| crystal | space group | system | method | remark | result | observed |
|---|---|---|---|---|---|---|
| LuYAl2O6 | R32 | - | HSE06@PBE | - | calculated band gap 7.3 eV | - |
| AuSbPCl | P3m1, trigonal | cell parameters taken from AuSbAsCl | PBE+D3(BJ) | doubtful | density of states within about 0.2 eV of the Fermi energy 0.389 states/eV per atom | - |
| Ti3NbO8 | C2/m, monoclinic | - | BLYP | - | calculated band gap 0.0 eV | - |
| Sn5Si3 | Cm, monoclinic | - | GGA-PBEsol | - | average volume per atom 29 Å³ per atom | - |
| HfNb2CN2 | P3m1 | - | SevenNet-0 (machine-learned potential) | - | Hill-averaged shear modulus GH 96.75 GPa; modulus of elasticity (Hill average) 263.1 GPa; elastic stiffness coefficient c11 422.9 GPa; elastic stiffness coefficient c12 232.4 GPa; elastic stiffness coefficient c13 268.7 GPa; elastic stiffness coefficient c33 429.7 GPa | - |
| cubic Ag2O | - | ε_[110] = +0.75%, uniaxial | PET-MAD-S 1.6 (machine-learned potential) | - | energy difference ΔE with respect to the unstrained lattice -0.080 meV per atom; uniaxial stress σ (positive in tension) -0.081 GPa | - |
| W4S5Se3 | P3m1, trigonal | ε_biax = -1% in the (0001) plane | GFN1-xTB (tight binding) | - | hole conductivity effective mass (directional harmonic mean) 0.820 m₀; energy difference ΔE with respect to the unstrained lattice 2.547 meV per atom; average of the two in-plane principal stresses (tension taken as positive) -2.335 GPa | - |
| IrTaSi | Pnma, orthorhombic | - | optB88-vdW | - | formation enthalpy -0.7 eV atom⁻¹ | - |
| β-quartz SiO2 | - | biaxially strained by +3% in the (10-10) plane, cell otherwise fixed | HSE06@PBE | - | calculated band gap 7.0 eV | unstrained SiO2 (hexagonal, P3121): band gap 8.9 eV (direct) |
| Co4GeSi3 | R3 | at 6 GPa | GGA-PBEsol | - | calculated band gap 0.0 eV | - |
| Mn2Tb3C6 | P6_3/m, hexagonal | - | GGA-PBE | - | formation enthalpy -0.3 eV atom⁻¹ | - |
| KN3 | P4/mmm, tetragonal | - | DFT-LDA | - | elastic stiffness coefficient c44 -4.00 GPa | - |
| AlIn6As7 | I-4m2, tetragonal | - | SevenNet-0 (machine-learned potential) | - | elastic stiffness coefficient c44 20.00 GPa | - |
| SrCaTi2O6 | Fm-3m | - | GGA-PBEsol | - | formation enthalpy -3.2 eV atom⁻¹ | - |
| Fe2Ta | Fd-3m, cubic | - | GGA-PBEsol | - | net spin moment 0.8 Bohr magnetons per atom | - |
| MgO | Fm-3m | +2.4% biaxial strain in the (001) plane | GGA-PBE | - | me* 0.34 m₀ | - |